Simulation summary

optB88-vdW//rev-vdW-DF2 run on reaction cyclo[C(CC)CCCHCHCH]* → cyclo[C(C)CCCHCHCH]* + C* on Ru(10-15) (remark: the same calculation in rev-vdW-DF2 missed its lab check) finished: barrier height from the adsorbed reactant to the transition state = 1.50 eV
r2SCAN+rVV10//rev-vdW-DF2 run on *CHCCHC → *CCHCC + *H over Co(0001) (remark: the same calculation in rev-vdW-DF2 missed its lab check; its magnetic state may differ from rev-vdW-DF2's) finished: barrier height from the adsorbed reactant to the transition state = 1.31 eV
RPBE//rev-vdW-DF2 run on the reaction Al(hfac)(CH3)* → Al(CH3)* + hfac* on Rh(111), hfac: hexafluoroacetylacetonate finished: barrier height from the adsorbed reactant to the transition state = 1.18 eV
r2SCAN+rVV10//rev-vdW-DF2 run on *CH₃CH₂CH₂ → *CH₃CH₂CH + *H over Mo(321) (remark: the same calculation in rev-vdW-DF2 missed its lab check) finished: barrier height from the adsorbed reactant to the transition state = 0.70 eV
optB88-vdW//rev-vdW-DF2 run on reaction Zn(C2H5)(dmap)* → Zn(C2H5)* + dmap* on Cu(111), dmap: 1-dimethylamino-2-propoxide (remark: the same calculation in rev-vdW-DF2 missed its lab check; DFT didn't follow the whole path) finished: barrier height from the adsorbed reactant to the transition state = 0.27 eV, ETS − E(gas-phase reactant) = -1.41 eV
optB88-vdW//rev-vdW-DF2 run on bond scission in CH₃CH₂CH₂* yielding CH₃CH₂CH* + H* on Si-terminated TiSi(210) (axes chosen so that b < c < a) (remark: the same calculation in rev-vdW-DF2 missed its lab check; the barrier may be too low, as DFT didn't follow the whole path) finished: barrier height from the adsorbed reactant to the transition state = 0.72 eV
rev-vdW-DF2 run on the reaction CH3NC(CH3)(O)NCH3* → Me-amd* + O* on Ir(111), Me-amd: N,N'-dimethylacetamidinate (remark: this method missed its lab check) finished: barrier height from the adsorbed reactant to the transition state = 0.38 eV
optB88-vdW//rev-vdW-DF2 run on H loss from cyclo[CH(SiH₂)CHCHCHCH]* to the surface, giving cyclo[CH(SiH)CHCHCHCH]* + H*, on Co/Si-terminated CoSi(100) (remark: the same calculation in rev-vdW-DF2 missed its lab check; the top lies below the separated reactants or products) finished: barrier height from the adsorbed reactant to the transition state = 0.22 eV